NbTaLi2Se6 [R3] by GGA-PBEsol -> harmonic mean of the directional hole effective masses 0.452 m_e
Zn2HfTiO6 [C2/m] by GGA-PBE -> harmonic mean of the directional hole effective masses 0.853 m_e
SnSiO4 [C2], pressurized to 4.5 GPa by PBE+D3(BJ) (remark: doubtful) -> harmonic mean of the directional hole effective masses 6.220 m_e
ZrAl2MgO6 [P4/mmm] by PW91 (remark: doubtful) -> harmonic mean of the directional hole effective masses 1.727 m_e
GeSi7C8 [R3m] by GFN1-xTB (tight binding) -> harmonic mean of the directional hole effective masses 0.883 m_e
w-BN [P63mc], -1.5% axial strain in the [0001] direction by GGA-PBE -> harmonic mean of the directional hole effective masses 0.704 m_e, energy relative to the unstrained structure 4.360 meV atom⁻¹, σ (uniaxial, tension positive) -15.81 GPa
SnHfO4 [Pmc21] by GLLB-SC (remark: doubtful) -> harmonic mean of the directional hole effective masses 1.888 m_e
MoO3, sheet by LDA -> harmonic mean of the directional hole effective masses 1.177 m_e
WSSe [P-6m2], biaxial ε∥ = -3%, (0001) plane by LDA+SOC -> harmonic mean of the directional hole effective masses 0.611 m_e
half-Heusler ZnLiP by mBJ -> harmonic mean of the directional hole effective masses 0.313 m_e
cubic perovskite TaLiO3 by GGA-PBE (remark: doubtful) -> harmonic mean of the directional hole effective masses 1.682 m_e
C5SnN8 [I-4] by GGA-PBE -> harmonic mean of the directional hole effective masses 1.701 m_e
cubic Cs3Sb [Fm-3m], +1.2% axial strain in the [110] direction by GGA-PBEsol (remark: doubtful) -> harmonic mean of the directional hole effective masses 0.621 m_e
AlGa3PAs3 [Amm2], +0.8% axial strain in the [010] direction by GGA-PBE -> harmonic mean of the directional hole effective masses 0.121 m_e, energy relative to the unstrained structure 0.457 meV atom⁻¹, σ (uniaxial, tension positive) 0.865 GPa
TiPbSc2O6 [P4/mmm] by GGA-PBE (remark: doubtful) -> harmonic mean of the directional hole effective masses 0.980 m_e
GaYN2 [P3m1] by PBE+D2 (remark: doubtful) -> harmonic mean of the directional hole effective masses 1.667 m_e
Zn2Na2O3 [P21/c], (100)-plane biaxial strain: -3.6%, cell clamped out of plane by mBJ -> harmonic mean of the directional hole effective masses 1.302 m_e
14H-SiC [P3m1], -1.6% axial strain in the [1-100] direction by GGA-PBEsol -> harmonic mean of the directional hole effective masses 0.700 m_e, energy relative to the unstrained structure 3.905 meV atom⁻¹, σ (uniaxial, tension positive) -7.515 GPa [lab value: unstrained SiC (6H, P63mc): hole mass 1 m_e (single overall value)]
ZrBr4 [P2/c] by r2SCAN+D3(BJ) (remark: doubtful) -> harmonic mean of the directional hole effective masses 1.275 m_e
BiBaLiTeO6 [F-43m] by LDA+U (remark: doubtful) -> harmonic mean of the directional hole effective masses 1.302 m_e
WTe2, isolated sheet, +3% uniaxial strain along the shortest lattice vector by GGA-PBEsol -> harmonic mean of the directional hole effective masses 0.399 m_e, energy relative to the unstrained structure 8.344 meV atom⁻¹, uniaxial stress (tension positive) 2.454 N/m
Ti5SiN8 [F-43m], biaxial ε∥ = +2%, (001) plane by GGA-PBE -> harmonic mean of the directional hole effective masses 0.583 m_e, energy relative to the unstrained structure 9.437 meV atom⁻¹, mean in-plane stress (negative in compression) 7.116 GPa
norsethite MgBaC2O6 [R-3c], pressurized to 16 GPa by GGA-PBE -> harmonic mean of the directional hole effective masses 1.787 m_e
LuNbO4 [P21] by GGA-PBEsol (remark: doubtful) -> harmonic mean of the directional hole effective masses 2.138 m_e
ZrHfGe2O8 [I-4], (001)-plane biaxial strain: -4.5%, cell clamped out of plane by GGA-PBE (remark: doubtful) -> harmonic mean of the directional hole effective masses 1.401 m_e, energy relative to the unstrained structure 85.91 meV atom⁻¹
Pd3Nb2Se8 [Pbam] by GGA-PBEsol (remark: doubtful) -> harmonic mean of the directional hole effective masses 0.813 m_e
AlSc2InO6 [R3] by LDA -> harmonic mean of the directional hole effective masses 1.711 m_e
LiCuS [P63/mmc], +3% biaxial strain in the (0001) plane by LDA (VWN) -> harmonic mean of the directional hole effective masses 0.235 m_e
SnCd2MgO4 [Amm2] by LAK -> harmonic mean of the directional hole effective masses 0.674 m_e
KScHf2O6 [P4/mmm] by GGA-PBE (remark: doubtful) -> harmonic mean of the directional hole effective masses 1.216 m_e
Ga5P2As3 [R3m], biaxial ε∥ = -4.5%, (0001) plane by GGA-PBEsol -> harmonic mean of the directional hole effective masses 0.159 m_e, energy relative to the unstrained structure 53.40 meV atom⁻¹, mean in-plane stress (negative in compression) -9.258 GPa
Sn4S5Se3 [P3m1], biaxial ε∥ = -0.5%, (0001) plane by PBE+D3(BJ) (remark: doubtful: the gap is so narrow that the bands may be inverted) -> harmonic mean of the directional hole effective masses 0.580 m_e